YSeCl in Pmmn, on the lattice of YSCl; HSE06+D3; ⟨d$_{NN}$⟩: 2.667 angstrom; average distance from the Se site to its 4 nearest neighbors: 2.790 angstrom
orthorhombic AlInScAg in Pmmm, +1.5% strain along the [010] axis, no transverse cell relaxation; DFT (r2SCAN); ⟨d$_{NN}$⟩: 3.018 angstrom; shortest Ag–neighbor distance in the first coordination shell: 3.018 angstrom; longest Ag bond length in the first coordination shell: 3.040 angstrom
weberite-type NbGd$_3$O$_7$ in C222$_1$, strained +1.5% in shear between [010] and [100]; DFT-PBEsol; ⟨d$_{NN}$⟩: 2.100 angstrom; shortest Nb–neighbor distance in the first coordination shell: 1.907 angstrom; longest Nb bond length in the first coordination shell: 2.051 angstrom
BaCuTiH6 in F-43m, +1% uniaxial strain along [111], other dimensions held; DFT-PBEsol; ⟨d$_{NN}$⟩: 1.945 angstrom; shortest H–neighbor distance in the first coordination shell: 1.836 angstrom; longest H bond length in the first coordination shell: 1.959 angstrom
Cd2Pb2Sb3P in C2, on the lattice of Cd2Ge2Sb3P; DFT-PBEsol; ⟨d$_{NN}$⟩: 2.761 angstrom; average distance from the Pb site to its 4 nearest neighbors: 3.042 angstrom
ordered W₀.₅Mo₀.₅IrRu₂ in Amm2, #38, at the lattice parameters of WMoIr₂Co₄; DFT-PBEsol; ⟨d$_{NN}$⟩: 2.560 angstrom; average distance from the Ru site to its 12 nearest neighbors: 2.593 angstrom
tetragonal RuBaO$_4$ in I4$_1$/amd, constrained to the CaRuO$_4$ lattice; hybrid DFT (HSE06); ⟨d$_{NN}$⟩: 1.836 angstrom; average distance from the Ba site to its 8 nearest neighbors: 2.508 angstrom
BeCdPb2As4 in I-4, -3.6% uniaxial strain along [110], other dimensions held; DFT (r2SCAN); ⟨d$_{NN}$⟩: 2.403 angstrom; shortest Cd–neighbor distance in the first coordination shell: 2.604 angstrom; longest Cd bond length in the first coordination shell: 2.607 angstrom